Computed values

With r²SCAN, we obtain for Ra$_2$ZnTeO$_6$ (Fm-3m) a hull distance of 0.0 meV per atom, a cohesion energy of 4.47 eV atom⁻¹, a density of 8.67 g/cm^3 and a ΔE$_f$ with SOC of -2.092 eV atom⁻¹.
With r2SCAN + SOC, we obtain for Li$_3$WO$_4$ (P-1) a valence-band spin splitting of 0.00 meV, a valence-band linear Rashba/Dresselhaus spin-splitting coefficient of 0.00 eV Å, a spin splitting Δ$_{CB}$ of 0.00 meV and a k-linear conduction-band spin-splitting coefficient of 0.00 eV Å.
Calculations on AgAu$_9$Sn$_2$ (P-1) with r²SCAN yield a heat of formation of 0.02 eV atom⁻¹.
With r2SCAN+rVV10, we obtain for RbTlWS$_4$ (P2$_1$/m) a rubidium 4p occupation number per atom of 6.0, an occupied Rb 4p band center relative to the valence band maximum of -9.65 eV, a thallium 6s occupation number per atom of 1.9, an occupied Tl 6s band center relative to the valence band maximum of -3.63 eV, a thallium 6p occupation number per atom of 0.8 and a tungsten 5d occupation number per atom of 4.6.
With r²SCAN, we obtain for VCrNi$_6$ (Amm2) a magnetization of 0.64 T and a degree of spin polarisation at the Fermi energy of -17 %.
Calculations on TiPd2Au6 (C2/m) with r²SCAN yield a heat of formation of -0.26 eV atom⁻¹.
Calculations on Pd$_3$Pt$_2$Cu$_6$ (R-3m) with r²SCAN yield a Pd 4d PDOS at E$_F$ (states/eV/Pd atom) of 0.63, a Pt 5d PDOS at E$_F$ (states/eV/Pt atom) of 0.47 and a Cu 3d PDOS at E$_F$ (states/eV/Cu atom) of 0.11.
Calculations on Sr$_2$YPdO$_6$ (Fm-3m) with r²SCAN yield an unscreened Drude plasma energy of 1.79 eV, a lowest volume plasmon energy E$_p$ of 0.84 eV, an optical transparency window width ΔE above the plasmon of 0.45 eV, a solar energy absorption of an opaque layer of 82 %, a daylight transmittance of a 10 nm film of 93 % and a mean imaginary part of the interband dielectric function from 800 to 2500 nm of 0.74.
Calculations on FrTiCl3 (C2/m) with r2SCAN+U+rVV10 yield an elastic tensor component C$_{44}$ of 5.9 GPa, an elastic tensor component C$_{55}$ of 5.8 GPa, an elastic tensor component C$_{66}$ of 10.3 GPa, an elastic tensor component C$_{15}$ of -0.1 GPa, an elastic tensor component C$_{25}$ of 0.2 GPa and an elastic tensor component C$_{35}$ of 0.5 GPa.
Calculations on Sr$_2$MgZn$_3$Si$_4$ (P-4m2) with r²SCAN yield a plasma frequency of 4.64 eV, a √⟨v_F²⟩ of 9.34 ×10⁵ m/s, a ρ$_{0λ}$ product of 23.3 ×10⁻¹⁶ Ω m², a plasma frequency along the direction where it is lowest of 1.48 eV, a maximum plasma frequency of 5.59 eV and a ρλ product along the best axis of 16.4 ×10⁻¹⁶ Ω m².
With r²SCAN, we obtain for SrMn$_2$P$_2$ (I4/mmm) an effective hole mass parallel to the ab plane of 1.8 m_0 and a c-axis hole effective mass of 0.59 m_0.
Calculations on BaC8 (P6/mmm) with r²SCAN yield a V/N of 12.5 Å^3/atom.
With r²SCAN, we obtain for ZrPd$_4$In$_3$ (P4/mmm) a B$_0$ of 137 GPa.
Calculations on dichromium carbide (Pbcn) with r²SCAN yield a chromium 3d occupation number per atom of 5.0, an occupied Cr 3d band center relative to the Fermi level of -2.52 eV, a carbon 2p occupation number per atom of 3.4 and an occupied C 2p band center relative to the Fermi level of -4.70 eV.
With r2SCAN+U, we obtain for Sr$_2$CuF$_6$ (I4/mmm) a copper 3d occupation number per atom of 9.1, an occupied Cu 3d band center relative to the valence band maximum of -3.58 eV, a fluorine 2p occupation number per atom of 5.8 and an occupied F 2p band center relative to the valence band maximum of -3.69 eV.
Calculations on VB$_4$O$_7$ (Cmcm) with r2SCAN+U shifted to the HSE06 gap yield a static index of refraction (electronic only) of 1.75, a high-frequency dielectric constant ε$_∞$ of 3.06, a real refractive index (589 nm) of 1.76, a Δn (long-wavelength limit) of 0.033, a birefringence at 589 nm of 0.034 and an Abbe number (ν$_d$) of 78.